First-principles data

When the gas-phase dissociation Re(NH2)⁺ → Re + NH2⁺ is calculated with ωB97M-V//ωB97X-D3(BJ) (remark: not checked against measurements), the 0 K dissociation energy is 6.41 eV.

When the intermediate in the aqueous cleavage of the Zn-O bond of Zn(OH)(H2O)2-OSn(OH)3 (a cluster model of an oxide of In, Ga, Zn or Sn, such as IGZO or ITO) by H2O2 (keeping its O-O bond) (3 further explicit waters, etchant at 1 mol/L, a path on which the metal first binds the new group; at this point: with the bond whole and a new group other than water on the metal) is calculated with ωB97M-V/SMD//B3LYP-D4, the Zn–O(leaving group) Wiberg bond index is 0.14, the IAO-derived charge of the zinc center is 1.56 e and the leaving-oxygen IAO charge is -1.00 e.

When an O atom (bonded to 2 Si at 1.62 Å with an angle of 146°; 2.5 Å into the amorphous SiO2 from the Si/SiO2 interface at the channel's upper face) in a stack of HfO₂ on Si(001) with an interfacial SiO₂ layer is calculated with HSE06 ΔSCF (remark: atoms' shifts narrowly missed their lab check; one small model of the interface), the ΔBE(O 1s) vs. the interior mean of the a-SiO₂ on the channel's top surface is 0.00 eV.

When the etch step (*Ge)GeF3 + HF(g) + HF(g) → *GeH + GeF4(g) + HF(g) (HF breaking the last Ge-Ge back bond, with a second HF as the proton's relay; once the site has reacted with 2 HF) on H/Ge(100)-(2×1) with H-Ge-Ge-H dimers (A_cell = 1.28 nm²) is calculated with RPBE//r2SCAN+rVV10 (remark: r2SCAN+rVV10 missed its lab check on barriers; a barrierless path may exist; a better way to the gas may need less; other bonds change too; the products lie above the transition state; the saddle covers only part of the step), the ΔE_overall (maximum of later-state minus earlier-state energy, incl. desorption) is 1.88 eV.

We ran rev-vdW-DF2 on the elementary step cyclo[CH(O)CH₂CHCHCHCH]* + O* -> cyclo[CCHCH₂CH(O)CHCH]* + OH* on the Ru(101̄5) surface and found that its carbon-hydrogen distance in the activated complex (bond being broken) is 1.41 Å, its H···O distance in the TS geometry (bond making) is 1.23 Å, its magnitude of the imaginary frequency at the transition state in the rigid-slab approximation is 1450 cm⁻¹, its net Bader charge on the adsorbate in the activated complex is -1.65 e and its zero-point vibrational energy correction to the forward reaction barrier is -0.20 eV.

When a substitutional Sb impurity at the Sn site (Sb_Sn) in rutile tin(IV) oxide (P4₂/mnm) (charge +1, atom: Sn with 6 O at 2.05 to 2.11 Å, 3.2 Å from the defect) is calculated with DFT-r2SCAN, the net Bader charge on Sn in the ground state is 2.58 e and the Sn Bader charge variation ΔQ with respect to the perfect lattice is 0.00 e.

When the reaction Ir(acac)3(g) + 57/4 O2(g) → Ir(s) + 9 CO2(g) + 6 CO(g) + 21/2 H2O(g) (acac: acetylacetonate) is calculated with rev-vdW-DF2 (remark: this method missed its lab check, putting depositions too far uphill), the electronic reaction energy ΔEr is -52.04 eV, the Gibbs free energy of reaction at 200 °C and 1 bar partial pressure of each gas is -59.60 eV, the Gibbs free energy of reaction at 300 °C and 1 bar partial pressure of each gas is -61.12 eV and the Gibbs free energy of reaction at 400 °C and 1 bar partial pressure of each gas is -62.63 eV.

When a slab model of the monoclinic HfO₂ (100) surface (P21/c, free-standing, 6 cation layers) (H₂O coverage of 1 per 27 Å² on each side) is calculated with r2SCAN+rVV10 (remark: not checked against measurements), the cation layer 1 effective coordination number (layers numbered from the surface, mean of top and bottom) is 6.0, the cation layer 2 effective coordination number (layers numbered from the surface, mean of top and bottom) is 6.7 and the cation layer 3 effective coordination number (layers numbered from the surface, mean of top and bottom) is 6.8.